Simulation summary

formula & case & functional & remark & result \\
\hline
aqueous reaction of HF with Si(NH$_{2}$)$_{3}$–NH$_{2}$ (a molecular model of silicon nitride) to cleave the Si–N linkage & plus 3 explicit H2O, etchant conc. 1 M, proceeding associatively & ωB97M-V/C-PCM//B3LYP-D4 & this method missed its lab check; the change with temperature is unreliable; ωB97M-V's Si-N barriers are far below those from measured etch rates & log10 of the pseudo-first-order Eyring rate constant per bond in s⁻¹ at 80 °C and 1 mol/L etchant 8.9 \\
aqueous reaction of H$_{2}$SO$_{5}$ with GeH$_{2}$(GeH$_{3}$)-GeH$_{3}$ (a model cluster for germanium) that oxidizes the Ge–Ge bond & 3 additional explicit water molecules, 1 M preassociated etchant, single-step oxidation & LC-ωPBE-D3(BJ)/SMD//B3LYP-D4 & this method missed its lab check; the change with temperature is unreliable; B3LYP-D4 and ωB97M-V disagree, so the saddle may be misplaced; ωB97M-V's barriers for Ge and SiGe are far above those from measured etch rates & log10 of the per-bond transition state theory rate in s⁻¹ at 80 °C with 1 M preformed etchant complex -13.4; log10 of the per-bond transition state theory rate in s⁻¹ at 130 °C with 1 M preformed etchant complex -11.2 \\
Si–O bond scission in Si(CH$_{3}$)$_{2}$(OH)-OSi(OH)$_{3}$, a molecular model of low-k organosilicate glass, via acidic hydrolysis with H$_{3}$O⁺ in water & plus 3 explicit H2O, etchant conc. 1 M, proceeding associatively & r2SCAN-D4/SMD//B3LYP-D4 & this method missed its lab check; the change with temperature is unreliable; probably too high, as the hydronium must stay beside the bond & log10 of the pseudo-first-order Eyring rate constant per bond in s⁻¹ at 80 °C and 1 mol/L etchant -3.6; log10 of the pseudo-first-order Eyring rate constant per bond in s⁻¹ at 160 °C and 1 mol/L etchant -2.4 \\
aqueous cleavage of the Si-Si bond of Si(SiH3)(NH2)(OH)-SiH3 (a cluster model of silicon with nitrogen) by water & microsolvated by 3 additional waters, in pure water, associative channel & r2SCAN-D4/SMD//B3LYP-D4 & this method missed its lab check; the change with temperature is unreliable & log10(k$_{Eyring}$/s⁻¹) per bond at 80 °C in pure water 3.0; log10(k$_{Eyring}$/s⁻¹) per bond at 160 °C in pure water 3.1 \\
Si-N cleavage in SiH$_{3}$-NHSiH$_{3}$ (cluster model of H-rich nitride or polysilazane, etchant: OH⁻, solvent: water) & plus 3 explicit H2O, etchant conc. 1 M, proceeding associatively & ωB97M-V/C-PCM//B3LYP-D4 & this method missed its lab check; the change with temperature is unreliable; ωB97M-V's Si-N barriers are far below those from measured etch rates & log10 of the pseudo-first-order Eyring rate constant per bond in s⁻¹ at 80 °C and 1 mol/L etchant 5.2 \\
Si–N scission by HF$_{2}$⁻(aq) at Si(OH)$_{2}$-NH in cyclo-Si(OH)$_{2}$NH(SiH$_{2}$NH)$_{3}$ (Si3N4 cluster model) & plus 3 explicit H2O, etchant conc. 1 M, proceeding associatively & LC-ωPBE-D3(BJ)/SMD//B3LYP-D4 & this method missed its lab check; the change with temperature is unreliable; ωB97M-V's Si-N barriers are far below those from measured etch rates & log10 of the pseudo-first-order Eyring rate constant per bond in s⁻¹ at 80 °C and 1 mol/L etchant 2.2 \\
reaction of OH⁻ with the SiGe oxide model cluster Ge(OH)$_{3}$-OSi(OH)$_{3}$ in water that breaks the Ge–O bond & plus 3 explicit H2O, etchant conc. 1 M, proceeding associatively & r2SCAN-D4/SMD//B3LYP-D4 & this method missed its lab check; the change with temperature is unreliable & log10 of the pseudo-first-order Eyring rate constant per bond in s⁻¹ at 80 °C and 1 mol/L etchant 8.7 \\
aqueous cleavage of the Si-O bond of Si(C2H5)(OH)2-OSiH3 (a cluster model of a low-k film or a silane's monolayer) by HF with H3O⁺ & 3 additional explicit water molecules, 1 M preassociated etchant, associative pathway & ωB97M-V/C-PCM//B3LYP-D4 & this method missed its lab check; the change with temperature is unreliable & log10 of the per-bond transition state theory rate in s⁻¹ at 80 °C with 1 M preformed etchant complex 1.9 \\
water-induced Si–Si bond scission in the SiH$_{2}$F-SiH$_{3}$ cluster model of silicon in aqueous solution & microsolvated by 3 additional waters, in pure water, associative channel & PBE0-D3(BJ)/SMD//B3LYP-D4 & this method missed its lab check; the change with temperature is unreliable; the vibrations don't confirm a saddle & log10(k$_{Eyring}$/s⁻¹) per bond at 80 °C in pure water -1.5; log10(k$_{Eyring}$/s⁻¹) per bond at 160 °C in pure water -0.3 \\
aqueous Si–N hydrolysis of the Si(NH$_{2}$)$_{2}$F-NH$_{2}$ cluster model of SiN_x with water as the attacking species & microsolvated by 3 additional waters, in pure water, associative channel & ωB97M-V/C-PCM//B3LYP-D4 & this method missed its lab check; the change with temperature is unreliable; ωB97M-V's Si-N barriers are far below those from measured etch rates & log10(k$_{Eyring}$/s⁻¹) per bond at 80 °C in pure water 0.6; log10(k$_{Eyring}$/s⁻¹) per bond at 160 °C in pure water 0.9 \\
aqueous reaction of H$_{2}$O$_{2}$ with Ge(GeH$_{3}$)$_{2}$(OH)-GeH$_{3}$ (a model cluster for germanium) that oxidizes the Ge–Ge bond & etchant conc. 1 M, single-step oxidation, 3 added explicit H₂O & PBE0-D3(BJ)/SMD//B3LYP-D4 & this method missed its lab check; the change with temperature is unreliable; B3LYP-D4 and ωB97M-V disagree, so the saddle may be misplaced; ωB97M-V's barriers for Ge and SiGe are far above those from measured etch rates & log10 of the pseudo-first-order Eyring rate constant per bond in s⁻¹ at 80 °C and 1 mol/L etchant -8.6 \\
the aqueous cleavage of the Si-O bond of Si((CH2)3NH2)(OH)2-OSiH3 (a cluster model of a low-k film or a silane's monolayer) by HF & 3 further explicit waters, etchant at 1 mol/L, associative path & ωB97M-V/C-PCM//B3LYP-D4 & this method missed its lab check; the change with temperature is unreliable & log10 of the pseudo-first-order Eyring rate constant per bond in s⁻¹ at 80 °C and 1 mol/L etchant 4.9 \\